optB88-vdW//rev-vdW-DF2 run on ring-opening step cyclo[CCHCHCHCH]* -> CHCHCHCHC* on the Mo(321) surface (remark: not checked against measurements) finished: reaction energy relative to isolated adsorbed species, without coadsorbate interactions = -0.32 eV
RPBE//r2SCAN+rVV10 run on amorphous HfO2 film surface carrying 6.7 fluorine atoms per nm², reaction Hf* + 4 F* + 3 HCOOH(g) → Hf vacancy + HfF(HCOO)3(g) + 3 HF(g) at a top Hf atom (originally bonded to 5 F and 1 O), 1.19 nm^2 surface supercell (remark: r2SCAN+rVV10 missed its lab check on which materials etch; one patch of a glass that a learned potential made; the surface is metastable, as it has a lower form) finished: overall reaction energy, normalised to the number of atoms removed = 2.70 eV
harmonic transition-state theory on RPBE//rev-vdW-DF2 run on reaction cyclo[CCHCCHCH]* → CHCCHCHC* on N-terminated ε-TaN(10-11) finished: 200 °C forward rate constant, log10(k/s⁻¹) = 2.1, 300 °C forward rate constant, log10(k/s⁻¹) = 4.2, 400 °C forward rate constant, log10(k/s⁻¹) = 5.6, lg(k_rev/s⁻¹) at 300 °C = -0.4
LAK on r2SCAN geometries run on amorphous InGaZnO4, Zn atom (neighbours O at 1.96, 2.08 and 2.12 Å; H at 1.62 Å; nearest metal Zn at 2.88 Å; 1.62 Å from the defect) at an O vacancy holding one H (charge -1; as H on metal; the missing O was bonded to 1 In, 1 Ga and 1 Zn; nearest metals Ga at 1.4 Å, In at 1.7 Å, Zn at 2.2 Å, Zn at 3.3 Å and In at 3.5 Å) (remark: such values missed their lab check; a learned potential made the glass; metals trap two of the electrons, and in HSE06 such forms are almost never as stable as charge +1) finished: ⁶⁷Zn C_Q = 21.9 MHz, asymmetry ηQ of the quadrupole coupling tensor = 0.14
r2SCAN run on monoclinic ZrO2 [P21/c], interstitial H next to interstitial O, charge -1, C1 symmetry, local vibrational mode: the 2nd highest of 3, a bend or wag of H across its bond to O finished: harmonic frequency = 998 cm⁻¹, ω_harm (¹⁶O→¹⁸O at defect O) = 996 cm⁻¹
a collision-limit estimate on PBE0-D3(BJ) run on gas-phase reaction InCl2Br → InClBr + Cl (remark: not checked against measurements) finished: log10 of an upper bound on the high-pressure rate constant in s⁻¹ at 200 °C = -21.5, log10 of an upper bound on the high-pressure rate constant in s⁻¹ at 300 °C = -14.8, log10 of an upper bound on the high-pressure rate constant in s⁻¹ at 400 °C = -10.0
rev-vdW-DF2 run on a 5-layer stack of WS2 in AbA BaB CbC BaB AbA stacking, sites lettered from the bottom, anions in capitals (remark: not checked against measurements) finished: Ev vs. top-surface vacuum level = -5.382 eV, conduction band minimum relative to the top vacuum level = -4.307 eV
rev-vdW-DF2 run on cleavage of chlorine from surface-bound SiBrCl, with SiBr and Cl both staying adsorbed, on C54-TiSi2(111) terminated by silicon (remark: the saddle has no imaginary mode on a rigid slab; the surface itself rearranges) finished: transition-state Cl–Si bond length for the bond being broken = 2.44 Å, net Bader charge of the adsorbate at the transition state = -0.64 e, ΔZPE‡ (forward) = -0.02 eV
r2SCAN+rVV10 run on bare bixbyite Y2O3(111), ligand transfer O* + Hacac → O-H* + acac*, which hands acac to a top Y atom (originally bonded to 5 O), 1.94 nm² cell (remark: not checked against measurements) finished: adsorption energy before reaction (negative if bound) = -1.67 eV, reaction energy from the separated reactants to the product = -2.59 eV, reaction energy (from the separated reactants to the product, in the surface's lowest form found) = -3.22 eV
ωB97M-V//ωB97X-D3(BJ) run on gas-phase dissociation TeH(OEt) → TeH + OEt (remark: not checked against measurements; a structure keeps a stray imaginary mode) finished: ΔE_diss(0 K) = 1.92 eV
RPBE on rescaled r2SCAN geometries run on Al [Fm-3m], unsupported 1.15-nm-thick nanosheet with (111) faces, made, thickness: 5 atomic layers, top-side adsorbate: ordered N at 7.3 atoms/nm², temperature: 300 K, transport direction: [1-21] (remark: not checked against measurements) finished: Sharvin conductance per width GSh/W at a Fermi-level offset of -0.2 eV = 11.1 G₀/nm, Sharvin conductance per width GSh/W at a Fermi-level offset of -0.1 eV = 12.1 G₀/nm, Sharvin conductance per width GSh/W at a Fermi-level offset of +0.1 eV = 12.6 G₀/nm, Sharvin conductance per width GSh/W at a Fermi-level offset of +0.2 eV = 12.0 G₀/nm
HSE06+rVV10 on r2SCAN+rVV10 geometries run on isolated Ti atom on suspended defect-free single-layer 2H-WSe2, strained 6% biaxially in tension (remark: not checked against measurements; may not be converged; a trap on the path costs more to leave; the highest hop lies on one face, not in the crossing; assumes that the spin changes freely) finished: penetration barrier through the sheet from the landing site = 0.59 eV
r2SCAN + spin-orbit coupling run on L10 CuAu [P4/mmm], at the r2SCAN equilibrium geometry (remark: the lattice has imaginary phonons at 295 K in one or more functionals) finished: average carrier speed at the Fermi level = 11.7 ×10⁵ m/s
optB86b-vdW on r2SCAN geometries run on V2AlC [P63/mmc], Ru migration by the vacancy mechanism, on Al's site, paired with a vacancy of Al (remark: not checked against measurements; activation energies built on it missed their lab check) finished: migration energy in the (001) plane = 1.03 eV, highest transition-state energy among the impurity hops, referenced to the ground-state impurity–vacancy complex = 1.03 eV
r2SCAN+rVV10//rev-vdW-DF2 run on dissociation of adsorbed Ta(CH3)Cl into adsorbed TaCl and CH3 on the Si-terminated TaSi2(10-12) surface (remark: the same calculation in rev-vdW-DF2 missed its lab check) finished: energy barrier for the surface reaction from the adsorbed initial state = 0.61 eV
harmonic transition-state theory on optB88-vdW//rev-vdW-DF2 run on Ru(0001) surface reaction AlH(N(CH3)3) → AlH + N(CH3)3 (all species adsorbed) (remark: the same calculation in rev-vdW-DF2 missed its lab check on barriers) finished: 200 °C forward rate constant, log10(k/s⁻¹) = 1.1, 300 °C forward rate constant, log10(k/s⁻¹) = 3.3, 400 °C forward rate constant, log10(k/s⁻¹) = 4.8, base-10 logarithm of the per-site reverse rate constant in s⁻¹ at 300 °C and unit coverages = 7.3
r2SCAN+rVV10 run on 25 cation% Sc-doped layered hexagonal GaN (buckling suppressed, dopants filling complete columns parallel to c), fully relaxed Ga36Sc12N48 supercell finished: average volume per cation = 23.05 Å^3, c-to-a ratio = 1.335
r2SCAN+rVV10 run on rock salt AlN with Er on 50% of the cation sites, stress-free, one quasi-random Al24Er24N48 cell finished: mean atomic charge of Al from Bader analysis = 2.48 e, mean atomic charge of Er from Bader analysis = 1.92 e, mean atomic charge of N from Bader analysis = -2.20 e
r2SCAN run on In-Ga-Zn oxide (amorphous, 2:1:1 metal atomic ratio), In atom (bonded to 5 O; to 6 O without the defect; 2.31 Å from the defect) at an O vacancy (charge 0; the missing O was bonded to 3 In; nearest metals In at 1.7 Å, In at 1.9 Å, In at 2.3 Å, In at 3.1 Å and Ga at 3.3 Å) (remark: not checked against measurements; a learned potential made the glass; with the core hole its sign may differ) finished: initial-state contribution to the In 1s binding energy shift from the average over In atoms in the defect-free film = 0.53 eV, initial-state In 1s core-level binding energy shift relative to the same atom in the defect-free structure = 0.20 eV
r2SCAN+rVV10 run on Sn(NMe2)4 adsorbed on bare MgO(100), associative (non-dissociative) adsorption at 0.71 nm⁻² finished: slab deformation energy = 0.78 eV, adsorbate deformation energy = 1.53 eV, ΔE_int of the deformed adsorbate and slab = -4.13 eV, nonlocal dispersion contribution to the adsorption energy = -0.87 eV
r2SCAN-D4//PBE0-D3(BJ) run on gas-phase reaction Sn(OEt)4 → Sn(OEt)3 + OEt (remark: not checked against measurements) finished: BDE_298 = 281.8 kJ mol⁻¹
r2SCAN with a full core hole run on amorphous In-Ga-Zn oxide (In:Ga:Zn = 5:1:3), O atom (neighbours In at 2.12 Å (which has 6 O), In at 2.15 Å (5 O), In at 2.27 Å (6 O), In at 2.29 Å (6 O)), defect-free, quenched sample 4, 1 eV broadening, energy scale calibrated to ZnO's measured peak (remark: not checked against measurements; a learned potential made the glass) finished: σ_peak (O K-edge absorption, 1st of 2 peaks) = 1.13 Mb, oxygen K-edge photoabsorption cross section at peak 2 of 2 = 0.79 Mb
ωB97M-V//PBE0-D3(BJ) run on gas-phase reaction In(OtBu) → In + OtBu (remark: not checked against measurements; spin-orbit coupling is treated only roughly) finished: BDE_298 = 336.4 kJ mol⁻¹, Gibbs energy change on reaction at 298 K and 1 bar = 302 kJ mol⁻¹, Gibbs energy change on reaction at 500 K and 1 bar = 277 kJ mol⁻¹, Gibbs energy change on reaction at 700 K and 1 bar = 251 kJ mol⁻¹
r2SCAN on r2SCAN+rVV10 geometries run on bare RuAl(110), C atom (bonded to 3 C and Ru; one of 2 alike) of intact adsorbed tricarbonyl(2,3-dimethylbutadiene)ruthenium, coverage 1.00 per nm² (remark: at best metastable, as a reacted form is lower; a charge-transfer final state, so the main line may lie higher) finished: Bader charge of C with the core hole (hole charge included) = -1.21 e, adsorbate Bader electron gain in the core-hole state (overstates charge transfer) = 0.85